Calculated properties

compound & space group & system & method & ¹¹B Fermi contact term A_iso [MHz] & ¹¹B anisotropic hyperfine constant b (A∥ = a + 2b) [MHz] & boron-11 quadrupole coupling constant (QCC) [MHz] & Voronoi atomic spin population ρ [electrons] \\
\hline
BN & F4̄3m & carbon substitutional on boron adjacent to a boron-site vacancy, charge 0, spin 1, about Cs symmetry, nucleus: B with 4 N at 1.51 to 1.58 Å, 1.51 Å from the atom with the most spin & PBEsol on HSE06 geometries & -6.02 & 1.00 & -0.58 & -0.002 \\